With ωB97M-V/SMD//B3LYP-D4, we obtain for Si–O bond cleavage in Si(OSiH3)2F-OSiH3 (a cluster model of SiO2) by H3PO4 in aqueous solution (3 additional explicit H₂O, etchant at 1 mol L⁻¹, associative reaction path) (remark: this method missed its lab check) a gas-phase electronic energy component of the Gibbs free energy of activation at 25 °C of -103.4 kJ mol⁻¹, an implicit-solvent correction to the activation free energy at 25 °C of 78.2 kJ mol⁻¹, a ZPE contribution to ΔG‡ at 25 °C of 13.9 kJ mol⁻¹, a thermal enthalpy correction to ΔG‡ (excluding ZPE) at 25 °C of -5.3 kJ mol⁻¹ and a ΔG‡ − ΔH‡ at 25 °C (entropic term, −TΔS‡) of 73.7 kJ mol⁻¹.

Calculations on rutile-type TiO2 with 2 substitutional Y on the Ti sublattice and 1 vacancy on the O sublattice per 8-formula-unit cell (lowest-energy configuration found, (101) film coherently strained to MoO2, space group P1, ideal rutile axes) with PBEsol on r2SCAN+rVV10 geometries (remark: not checked against measurements) yield an avg. O Born effective charge (BEC, aa component) of -2.53 e, an average O Born charge Z* parallel to b of -2.66 e and an average dynamical effective charge of oxygen in the c direction of -2.99 e.

Calculations on a single Ag adatom at a B step (with a triangular microfacet) of Cu(111) with transition-state theory on PBEsol with r2SCAN+rVV10's prefactor (remark: the same calculation in r2SCAN+rVV10 missed its lab check on barriers) yield a step-down hop rate per path at 25 °C of 37000 s⁻¹, a step-down hop rate per path at 100 °C of 1.2e+06 s⁻¹, a step-down hop rate per path at 250 °C of 6.5e+07 s⁻¹ and a step-down hop rate per path at 400 °C of 5.9e+08 s⁻¹.

With HSE06 on r2SCAN+rVV10 geometries, we obtain for Al-doped m-Hf0.5Zr0.5O2 (P21/c), 6.25 cat% Al, with 1.56% compensating O vacancies (polar-phase (001) in-plane lattice, ε∥ = -2%, this phase in its lowest-energy epitaxial orientation, single quasirandom Hf15Zr15Al2O63 supercell) (remark: not checked against measurements) a calculated bandgap energy (counting any defect levels) of 5.35 eV.

Calculations on a C atom (in C5MoO5; bonded to O and Mo; one of 3 alike) of reacted Mo(CO)6 (split into C5MoO5 (on Mo and O) and CO (on Mo)) on Mo(110) with half a monolayer of O adsorbed at three-fold hollows in a (2×1) pattern (coverage 0.89 × 10¹⁴ cm⁻²) with r2SCAN+rVV10 (remark: other products may be lower) yield a r(C-O) of 1.14 Å, a r(C-Mo) of 2.04 Å and a height h above the top non-H atom of the adsorbate-free slab of 2.8 Å.

Calculations on P-for-Sc substitution at the CSL interface of Al3Sc(111) and Ti-terminated TiN(111) (ground-state solute site, one solute per 0.87 nm² of interface, lattice-matched at 1:4 surface cells with a 0° twist, TiN strained by -3.4% and -3.4%) with DFT (r2SCAN) (remark: an idealized interface, with no sites tried inside the TiN) yield a distance from the P solute to the nearest Ti atom of 2.50 Å, a distance from the P solute to the nearest Al atom of 2.88 Å, a Bader partial charge of the P impurity atom of -1.67 e and a site volume of the P solute from Voronoi tessellation of 16.0 Å^3.

With HSE06 + Boltzmann transport with a constant mean free path, we obtain for Ni2AuSn4 (space group R-3m) (r2SCAN-relaxed structure) (remark: the same calculation in r2SCAN missed its lab check; the mean Hall coefficient's sign depends on the scattering that is assumed; so anisotropic that a polycrystal's value can lie far from the mean) an ordinary Hall coefficient R0 at 295 K in a weak field parallel to a (negative for electron-like carriers) of -0.370 ×10⁻¹⁰ m³/C, a low-field ordinary Hall coefficient RH at 295 K for B ∥ c of 0.627 ×10⁻¹⁰ m³/C and an ordinary Hall coefficient R0 in the weak-field limit at 295 K, averaged over directions (negative for electron-like carriers) of -0.037 ×10⁻¹⁰ m³/C.

Calculations on randomly distributed Ni_Al substitutional defects in Ni2Al3 (space group P-3m1) (defect-to-lattice-site ratio 12.0:100, corresponding to 20% of the aluminum positions) with DFT-PBEsol yield a root mean square deviation (RMSD) of atomic positions from the lattice sites of 0.12 Å and a largest principal strain against the perfect crystal at equal volume (in any cell, uncertain by up to 2 points) of 0.4 %.

With r2SCAN+rVV10, we obtain for an inhibitor layer of CF3C2H4SH (bound by CF3C2H4SH → C3H4SF3* + ½ H2) on bare Ru(0001) (1.57 nm² cell, 0.6 molecules per nm²) an A_vdW/A_surface, with A_vdW the area covered by the molecules' van der Waals spheres of 0.15, a maximum gap diameter, d_max of 10.0 Å and an average height of each molecule's highest atom above the surface of 5.8 Å.

Calculations on gaseous [Sr(OH)2]2 with PBE0-D3(BJ) yield a dipole moment of 9.03 D, a highest occupied molecular orbital (HOMO) energy of -6.00 eV, a calculated HOMO–LUMO gap of 4.68 eV, a zero point energy of 128.2 kJ mol⁻¹, a standard-state entropy at 298 K of 448 J/(mol K) and a harmonic vibrational frequency of the most intense IR band of 492 cm-1.

Calculations on the sixth transition state in the aqueous cleavage of the Si-N bond of Si(NH2)2F-NHSiH3 (a cluster model of silicon nitride) by water (4 further explicit waters, in pure water, associative path; at this point: Si-N breaks) with B3LYP-D4/C-PCM yield a Si–N(leaving group) distance of 2.571 Å and an imaginary frequency magnitude of 32 cm-1.

With LAK on r2SCAN geometries, we obtain for an In atom (neighbours O at 1.97, 2.04, 2.13 and 2.17 Å; nearest metal In at 3.16 Å; 2.5 Å from the defect) at an O vacancy (charge +1; the missing O was bonded to 1 In and 3 Zn; nearest metals Zn at 1.6 Å, Zn at 1.9 Å, In at 2.5 Å, Zn at 3.2 Å and Zn at 3.5 Å) in amorphous In-Ga-Zn-O (In:Ga:Zn = 2:1:2) (remark: not checked against measurements; a learned potential made the glass; the isotropic part lacks core polarization; this form is never the stable one in HSE06) an a_iso(¹¹⁵In) of 110 MHz, a smallest-magnitude principal value of the ¹¹⁵In hyperfine tensor of 95.0 MHz, a principal ¹¹⁵In hyperfine coupling constant of intermediate magnitude of 99.0 MHz and a ¹¹⁵In HFCC (largest-magnitude principal component) of 136 MHz.

With scalar-relativistic r2SCAN, we obtain for an isolated neutral Rb–Pb atom pair (unrestricted formalism, lowest electronic state obtained) a net number of unpaired spins at a separation of 0.8 Å of 1, a net number of unpaired spins at a separation of 0.9 Å of 1, a net number of unpaired spins at a separation of 1 Å of 1, a net number of unpaired spins at a separation of 1.1 Å of 1, a net number of unpaired spins at a separation of 1.2 Å of 1 and a net number of unpaired spins at a separation of 1.3 Å of 1.

With DFT (r2SCAN), we obtain for an O atom (bonded to 3 In and 1 Ga; 2.70 Å from the defect) at an O vacancy (charge +2; the missing O was bonded to 1 In, 1 Ga and 2 Zn; nearest metals Zn at 2.1 Å, In at 2.2 Å, Zn at 2.3 Å, Ga at 2.6 Å and Ga at 3.6 Å) in amorphous InGaZnO4 cooled from the melt at 3 K/ps (remark: not checked against measurements; a learned potential made the glass; includes a lasting rearrangement of the glass; without the cell's charged background, about 0.2 eV higher per unit of positive charge; with the core hole its sign may differ) an initial-state O 1s binding energy relative to the average for oxygen in the defect-free film of 1.18 eV and an initial-state O 1s core-level shift (CLS) from the same atom's binding energy in the pristine structure of 0.33 eV.

With r2SCAN+rVV10, we obtain for adsorbed Co cluster of size n = 6 on Ir(111) (energetically best mounded or standing shape) a minimum Co–Co distance within the cluster of 2.22 Å, a shortest interatomic distance to Ir in the surface of 2.47 Å, a cluster charge by Bader (QTAIM) partitioning of 1.47 e, a Hirshfeld-partitioned net spin moment on the supported cluster of 12.9 Bohr magnetons and an adhesion energy of the cluster to the support, without cluster relaxation energy (positive = attractive) of 13.33 eV.

Calculations on the reaction CHF=CF(g) + e⁻ → C2F2⁺(g) + H⁻(g) + e⁻ (parent molecule: 1,2-difluorovinyl radical) with ωB97M-V//ωB97X-D3(BJ) (remark: not checked against measurements) yield a 0 K thermochemical limit for the reaction of 12.78 eV.

Calculations on the Sn-N pair (Sn_Si–N_Si) in silicon (ground-state structure at each charge state q) with DD-r2SCAN yield a transition level ε(0/-) measured from the VBM of 0.92 eV, a linear pressure coefficient of ε(0/-1) − E_VBM of -9 meV/GPa and a d(EC − ET)/dp, 0/-1 level of -8 meV/GPa.

Calculations on H(ads) on NiSi(111) with Ni/Si termination and 3.5 Cl(ads) per nm² already present (simulation cell of 1.16 nm² in the surface plane) with r2SCAN+rVV10//rev-vdW-DF2 (remark: the same calculation in rev-vdW-DF2 missed its lab check on clean surfaces; the layer rearranges into a higher form than its reference, and a lower one may exist) yield a formation energy w.r.t. H2 gas of -0.22 eV and an adsorption energy relative to that on the clean surface (positive = destabilized) of 0.52 eV.

With PBE0-D3(BJ)//ωB97X-D3(BJ), we obtain for gaseous SiFCl3 (name: trichlorofluorosilane) (remark: this method's mean absolute error is over its lab check's limit) an EA_ad of 0.70 eV.

With PBEsol on HSE06 geometries, we obtain for the vacancy-Al pair (V_O–Al_Hf) in monoclinic hafnium oxide (space group P21/c) (charge 0, spin 1/2, on the O site with 3 Hf at a mean 2.08 Å, about C1 symmetry, nucleus: Hf with 6 O at 2.03 to 2.25 Å, 3.41 Å from the atom with the most spin) a net unpaired spin inside the atomic Voronoi polyhedron of 0.226 electrons.

Calculations on the second transition state in the aqueous cleavage of the Si-C bond of Si(OSiH3)(OH)2-CH3 (a cluster model of a low-k organosilicate) by HF (3 further explicit waters, etchant at 1 mol/L, associative path; at this point: Si-C breaks and 3 H transfers) with ωB97M-V/SMD//B3LYP-D4 yield a Wiberg bond index of the Si–C bond to the leaving group of 0.43, an intrinsic atomic orbital (IAO) charge on the Si center of 1.87 e and a leaving-carbon IAO charge of -0.88 e.

With ωB97M-V/SMD//B3LYP-D4, we obtain for the second transition state in the aqueous cleavage of the Si-H bond of Si(SiH3)F2-H (a cluster model of silicon) by F⁻ (3 further explicit waters, etchant at 1 mol/L, associative path; at this point: Si-H breaks and 3 H transfers) a Wiberg bond index of the Si–H bond to the leaving group of 0.48, an intrinsic atomic orbital (IAO) charge on the Si center of 1.52 e and a leaving-hydrogen IAO charge of -0.32 e.

With B2GP-PLYP-D3(BJ)//ωB97X-D3(BJ), we obtain for the gas-phase dissociative electron attachment e⁻ + C6F12O → i-C3F7⁻ + CF3CF2CO (parent molecule: perfluoro(2-methyl-3-pentanone)) (remark: not checked against measurements) a 0 K thermochemical limit for the reaction of 0.63 eV.

Calculations on an extra La atom in amorphous Al2SiO5 (charge +3, Fermi level at mid-gap, mean over cells' lowest sites) with HSE06 on r2SCAN geometries (remark: not checked against measurements; a learned potential made the glass) yield an incorporation energy relative to an isolated La atom of -8.35 eV.

Calculations on the aqueous equilibrium [Ce(NH3)(H2O)8]⁴⁺ ⇌ [Ce(NH3)(OH)(H2O)7]³⁺ + H⁺ with r2SCAN-D4/SMD//B3LYP-D4 with 12 explicit outer waters (remark: the same calculation in ωB97M-V/SMD missed its lab check; the method's mean absolute error on like measurements is 2.6 log units) yield a pKa (25 °C) of -3.2.

Calculations on S adsorbed on Co/Si-terminated CoSi(100) (most favorable site, 1.3 S atoms nm⁻²) with r2SCAN+rVV10 on rescaled rev-vdW-DF2 geometries (remark: the same calculation in rev-vdW-DF2 missed its lab check on pure metals; the slab may have a lower magnetic state; the clean slab may be magnetic) yield a binding energy of S on the surface with respect to gaseous H2S − H2 (negative when exothermic) of -1.48 eV.

Calculations on the reaction F* + MoCl5 → Cl* + MoFCl4 on a-Si3N4 with 4.3 F/nm² and 4.3 NH/nm² (in-plane cell area 1.16 nm², pressure of the gas 10 Pa) with transition-state theory on rev-vdW-DF2//r2SCAN+rVV10 (remark: this method missed its lab check on sticking probabilities; a lower path may exist; its edge-sharing tetrahedra may be unusually reactive; one patch of a glass that a learned potential made; the slab has a lower form; with estimated vibrations) yield a log10 of the site-normalized net reaction rate in s⁻¹ at 150 °C, with competing channels neglected of -7.4, a log10 of the site-normalized net reaction rate in s⁻¹ at 250 °C, with competing channels neglected of -6.1, a log10 of the site-normalized net reaction rate in s⁻¹ at 350 °C, with competing channels neglected of -5.2 and a log10 of the site-normalized net reaction rate in s⁻¹ at 450 °C, with competing channels neglected of -4.6.

Calculations on cyclo[CH(SiCl3)CHCHCHCH](ads) → cyclo[CH(SiCl2)CHCHCHCH](ads) + Cl(ads) on the Ni-terminated (100) surface of δ-Ni2Si, indexed with b < a < c with r2SCAN+rVV10//rev-vdW-DF2 (remark: the same calculation in rev-vdW-DF2 missed its lab check; the barrier may be too low, as DFT didn't follow the whole path) yield a reaction barrier measured from the adsorbed reactant of 1.44 eV and a saddle-point energy with respect to the gaseous reactant of -1.02 eV.

With rev-vdW-DF2 with spin-orbit coupling, we obtain for a bilayer van der Waals heterostructure of PtSe2 on SnS2 in the antiparallel AbC BaC configuration (stacking written from the bottom layer up, anion sites capitalized, lattice mismatch fully accommodated by strain) (remark: not checked against measurements; rough, as the gap is nearly or fully closed) a zone-center VBM energy with the top-side vacuum level set to zero of -5.652 eV, a projected weight of the highest-energy valence band state on layer 1 from the bottom of 0.00 %, a projected weight of the highest-energy valence band state on layer 2 from the bottom of 100 %, a CBM energy at the M point referenced to the top-surface vacuum level of -5.609 eV, a projected weight of the lowest-energy conduction band state on layer 1 from the bottom of 97 % and a projected weight of the lowest-energy conduction band state on layer 2 from the bottom of 3 %.

With a collision-limit estimate on ωB97M(2)//PBE0-D3(BJ), we obtain for the gas-phase reaction Pt(mmp)2 → Pt(mmp) + mmp (mmp: 1-methoxy-2-methyl-2-propoxo) (remark: not checked against measurements) a log10(k∞,max/s⁻¹) at 200 °C of -25.9, a log10(k∞,max/s⁻¹) at 300 °C of -17.4 and a log10(k∞,max/s⁻¹) at 400 °C of -11.5.

Calculations on an O atom (bonded to 2 Ga and 1 Zn; to 2 Ga and 2 Zn without the defect; 3.34 Å from the defect) at interstitial H (charge -1; as a hydroxyl; nearest metals Ga at 2.3 Å, Ga at 2.4 Å, Ga at 2.4 Å, Ga at 2.9 Å and Ga at 3.0 Å) in amorphous gallium zinc oxide with an atomic Ga:Zn ratio of 5:1 with DFT (r2SCAN) (remark: such values missed their lab check; a learned potential made the glass; metals trap two of the electrons, and in HSE06 such forms are almost never as stable as charge +1) yield a ¹⁷O NMR quadrupolar coupling parameter C_Q of -5.33 MHz and a quadrupolar asymmetry of 0.61.

With a collision-limit estimate on ωB97M-V//PBE0-D3(BJ) with Lindemann falloff, we obtain for the gas-phase reaction NbH3Cp2 → NbHCp2 + H2 (remark: not checked against measurements; the products need a change of spin) a log10 of the upper-bound rate coefficient in s⁻¹ (300 °C, 100 Pa N2 buffer gas) of 6.6.